Calculations on intermetallic Ti5Rh3 (P4/mmm, tetragonal) with r2SCAN+rVV10 yield a computed band gap of 0.00 eV. Calculations on AlB2N3 (P3m1, trigonal) (uniaxial strain ε = -0.5% along [11-20]) with optPBE-vdW yield an energy relative to the unstrained cell of 0.298 meV/atom and a uniaxial stress, positive in tension of -2.369 GPa. Calculations on MgPd3Ni2 (P-3m1) with PBEsol yield a volume of 13.4 Å³ per atom. With r²SCAN, we obtain for Na7SbO6 (R3) a density of 3.476 g/cm³, a mean distance to the nearest neighbour of 2.152 Å, a lattice constant a of 6.415 Å, a lattice constant c of 15.23 Å and a mean distance from the Sb site to its 6 nearest neighbours of 2.046 Å. Calculations on MgZnO2 (I41/amd) with rigid-ion Morse (force field) (remark: without LO-TO splitting) yield a top optical phonon of 664 cm⁻¹. Calculations on Ag2Sc2S3Se (C2) (+2% biaxial strain in the (001) plane) with r²SCAN yield a lattice constant a of 13.33 Å, a lattice constant b of 5.979 Å, a lattice constant c of 5.647 Å, a density of 3.964 g/cm³, a mean distance to the nearest neighbour of 2.495 Å and a shortest distance from Se to its first shell of neighbours of 2.573 Å. With PET-MAD-S 1.6 (machine-learned potential), we obtain for CdZn4S4Te (R3m, rhombohedral) a lowest optical phonon at the zone centre (negative if imaginary) of 34.25 cm⁻¹. With OFR2, we obtain for In2BiO2 (indium bismuth oxide) (Fmmm, orthorhombic) a computed band gap of 0.00 eV.